DFT results

BaCo(SeO$_3$)$_2$ in C2/c by r²SCAN+U → hole mass (at 9° from a) 20 m_e, hole mass (along b) 29 m_e
Ba4Zr3TiO12 in I4mm by r2SCAN meta-GGA → hole mass (in the ab plane) 1.8 m_e, hole mass (along c) 3.5 m_e
CsMn$_2$F$_6$ in Imma by r²SCAN+U → hole mass (along b) 0.88 m_e, hole mass (along c) 0.91 m_e, hole mass (along a) 1.4 m_e
RbHCl$_2$ in R-3m by r²SCAN+rVV10 → hole mass (in the ab plane) 15 m_e, hole mass (along c) 1.2 m_e
SrZnS$_2$ in Pnma by r2SCAN meta-GGA → hole mass (along a) 1.1 m_e, hole mass (along c) 6.6 m_e, hole mass (along b) 12 m_e
C$_9$H$_9$BN$_6$O$_3$ in P6$_3$/m by r²SCAN+rVV10 → hole mass (in the ab plane) 5.0 m_e, hole mass (along c) 2.6 m_e
CeMnPuO$_6$ in P4$_2$nm by r²SCAN+U → hole mass (in the ab plane) 2.5 m_e, hole mass (along c) 1.6 m_e
LiTl2VO4 in Cmc21 by r2SCAN meta-GGA → hole mass (along a) 0.93 m_e, hole mass (along c) 4.5 m_e, hole mass (along b) 33 m_e
Ba3Lu2O5F2 in I4/mmm by r2SCAN meta-GGA → hole mass (in the ab plane) 1.1 m_e
Na$_2$Ti(BO$_3$)$_2$ in C2/m by r2SCAN meta-GGA → hole mass (along b) 1.5 m_e, hole mass (at 6° from a) 2.1 m_e, hole mass (at 6° from the normal to the ab plane) 17 m_e
SrSn$_3$I$_8$ in R-3m by r²SCAN+rVV10 → hole mass (in the ab plane) 1.0 m_e, hole mass (along c) 1.0 m_e
ordered Cr$_2$Se$_{1.5}$S$_{1.5}$ in R3 by r2SCAN meta-GGA → hole mass (in the ab plane) 0.89 m_e, hole mass (along c) 0.70 m_e
Rb$_2$Pm$_2$PaSe$_6$ in C2/m by r²SCAN+rVV10 → hole mass (along a) 42 m_e
Ba$_2$GdTaO$_6$ in C2/m by r2SCAN meta-GGA → hole mass (along b) 1.6 m_e, hole mass (at 4° from c) 1.7 m_e, hole mass (at 4° from the normal to the bc plane) 1.9 m_e
jadeite (NaAlSi$_2$O$_6$) in C2/c by r2SCAN meta-GGA → hole mass (at 14° from c) 3.0 m_e, hole mass (at 14° from the normal to the bc plane) 7.4 m_e, hole mass (along b) 8.6 m_e
C$_{28}$H$_{24}$Co$_2$N$_6$O$_{12}$ in P-1 by r²SCAN+rVV10 → hole mass (at 3° from [110]) 13 m_e